Computed values

rev-vdW-DF2 run on monolayer GaS on a polar monolayer of α-In2Se3, 2×2 on √3×√3 cells, rotated by 30°, the polar layer strained to fit, the polar layer's dipole towards GaS, which lies on its fourfold side (remark: not checked against measurements) finished: computed electronic band gap = 0.68 eV
PBEsol ΔSCF on r2SCAN+rVV10 geometries run on clean NiSi(010) (Pnma setting, b the shortest axis), surface Ni atom (bonded to 4 Si, and to C and Zn of the adsorbate; 0.2 Å above the adsorbate-free surface's top heavy atom) beside reacted ZnMe2 (split into CH3Zn (on Ni and Si) and CH3 (on Si)), coverage = 0.89/nm2 (remark: its lab check passed, but had no case like this; the thin slab distorts; the surface is metastable, as it has a lower form; its calibration, in a metal, may not carry over; other products may be lower) finished: Ni 2p3/2 core-level binding energy relative to E_F (calibrated against one experimental peak) = 852.92 eV
LAK on r2SCAN geometries run on amorphous oxide with a metal composition of In:Ga:Zn = 3:2:1, O atom (bonded to 2 In, 1 Ga and 1 Zn; 3.53 Å from the defect) at an O vacancy holding one H (charge -1; as H on metal; the missing O was bonded to 2 In and 2 Ga; nearest metals Ga at 2.0 Å, In at 2.1 Å, In at 2.2 Å, Ga at 2.2 Å and In at 3.5 Å) (remark: such values missed their lab check; a learned potential made the glass; metals trap two of the electrons, and in HSE06 such forms are almost never as stable as charge +1; the sign means little, as η is near 1) finished: ¹⁷O quadrupole coupling C_Q (eQV_zz/h) = 2.14 MHz
r2SCAN+rVV10 run on short-circuited SrRuO₃/PbTiO₃/SrRuO₃ (001) capacitor with a tetragonal P4mm film and RuO₂-terminated electrodes, abrupt interfaces, cubic perovskite SrRuO₃ strained to match a single-domain, PbO-terminated film of 17 cation planes, biaxial film strain -2% (remark: not checked against measurements; sensitive to spin; carriers spilled into the film in r2SCAN+rVV10, so barriers and fields reflect a pinned band edge, not the interface) finished: out-of-plane electric field E_z inside the film (negative if antiparallel to P) = -5.4 MV/cm